{"formula": "CoNiW2Sb4", "sg": "P-3m1", "xc": "DFT (PBEsol)", "lowest q = 0 optical phonon frequency ν_opt (minus sign if imaginary) [cm-1]": 81.91}
{"formula": "CaSF", "sg": "C2/m", "case": "on the lattice of BaSF", "xc": "DFT (PBEsol)", "remark": "without LO-TO splitting", "highest phonon wavenumber at q = 0 (without LO–TO splitting) [cm-1]": 473}
{"formula": "SrSi4O9", "sg": "C2", "xc": "r2SCAN meta-GGA", "cell volume per atom [A^3/atom]": 10.9}
{"formula": "Cd6ZnSe7", "sg": "R3m", "xc": "AM05", "harmonic average of the effective mass of holes over crystal directions [m_0]": 0.186}
{"formula": "Pd2Ni3Sn2", "sg": "R-3m", "xc": "MACE-MPA-0 (machine-learned potential)", "lowest q = 0 optical phonon frequency ν_opt (minus sign if imaginary) [cm-1]": 62.45}
{"formula": "TiCuZnSn", "sg": "Pmmm", "xc": "DFT (PBEsol)", "vt (polycrystal) [km s⁻¹]": 2.909, "elastic-constant Debye temperature TD [K]": 385.8}
{"formula": "Ga3AlPAs3", "sg": "Pmm2", "case": "-0.75% uniaxial strain along [010]", "xc": "DFT (PBEsol)", "remark": "doubtful", "⟨ε∞⟩": 11.83, "directionally averaged long-wavelength refractive index": 3.440}
{"formula": "PdPt2Pb2", "sg": "R-3m", "xc": "PET-OMat-S (machine-learned potential)", "heat of formation [eV per atom]": -0.14}
{"formula": "B4N2PAs", "sg": "R3m", "xc": "HSE06 hybrid DFT", "heat of formation [eV per atom]": -0.14}
{"formula": "Mg2Zn3Se4Te", "sg": "R3m", "xc": "DFT-LDA", "harmonic average of the effective mass of holes over crystal directions [m_0]": 0.387}
{"formula": "YMg2SbO6", "sg": "R3", "xc": "AM05", "remark": "doubtful: it includes the strain energy of another functional's geometry", "heat of formation [eV per atom]": -2.45}
{"formula": "SiGe", "sg": "Cm", "case": "at 3 GPa", "observed": "Si0.5Ge0.5 (alloy, amorphous): optical gap 1.45 eV (film, hydrogenated a-Si,Ge:H, about 50 at.% Ge, glow discharge, Tauc plot)", "xc": "HSE06 hybrid DFT", "calculated band gap Eg [eV]": 0.96}
{"formula": "Li2RbPS4", "sg": "I-42m", "xc": "r2SCAN meta-GGA", "cell volume per atom [A^3/atom]": 22.6}
{"formula": "Mn2AlGe", "sg": "I4mm", "case": "on the lattice of Mn2GaGe", "xc": "r2SCAN meta-GGA", "remark": "doubtful: the cells may be in different spin or electronic states, so their differences needn't come from the stated change", "N(E) within ~0.2 eV of EF [states/eV per atom]": 0.742, "avg. Fermi velocity vF [10⁵ m/s]": 1.747}
{"formula": "RhCuGa2", "sg": "I-4m2", "xc": "DFT-LDA", "heat of formation [eV per atom]": -0.41}
{"formula": "TiHf2Ga", "sg": "P4/mmm", "case": "constrained to the TiNb2Ga lattice", "xc": "HSE06 hybrid DFT", "calculated band gap Eg [eV]": 0.00}
{"formula": "Y3Co2Ga", "sg": "P4/mmm", "case": "under biaxial strain of -1.5% in the (001) plane", "xc": "DFT (PBEsol)", "lowest q = 0 optical phonon frequency ν_opt (minus sign if imaginary) [cm-1]": 68.83}
{"formula": "Ru5Ge", "sg": "P2/m", "case": "uniaxial [010] strain of +2%", "xc": "DFT (PBEsol)", "remark": "doubtful: it relaxed to a cell whose proportions differ from the given one's by over 8%", "N(E) within ~0.2 eV of EF [states/eV per atom]": 1.058, "strain energy [meV per atom]": 4.197, "uniaxial stress (tension positive) [GPa]": 5.056}
{"formula": "Sc3Rh2Ag", "sg": "P4/mmm", "xc": "vdW-DF2", "remark": "doubtful: it includes the strain energy of another functional's geometry", "heat of formation [eV per atom]": -0.81}
{"formula": "Au2ScBO4", "sg": "I-4", "xc": "r2SCAN meta-GGA", "cell volume per atom [A^3/atom]": 12.3}
{"formula": "LaHf2Al4", "sg": "I4/mmm", "xc": "MACE-MPA-0 (machine-learned potential)", "lowest q = 0 optical phonon frequency ν_opt (minus sign if imaginary) [cm-1]": 61.42}
{"formula": "NbW3Si8", "sg": "Pmmm", "xc": "HSE06 hybrid DFT", "remark": "without LO-TO splitting", "highest phonon wavenumber at q = 0 (without LO–TO splitting) [cm-1]": 450}
{"formula": "Cs2LiInCl6", "sg": "Fm-3m", "xc": "HSE06 hybrid DFT", "calculated band gap Eg [eV]": 4.34}
{"formula": "NaTaN2", "sg": "I-42d", "xc": "PET-MAD-S 1.6 (machine-learned potential)", "stiffness matrix element C44 [GPa]": 47.91, "Poisson's ratio (Hill)": 0.276, "polycrystalline longitudinal sound velocity [km s⁻¹]": 4.154, "vt (polycrystal) [km s⁻¹]": 2.311, "elastic-constant Debye temperature TD [K]": 305.5}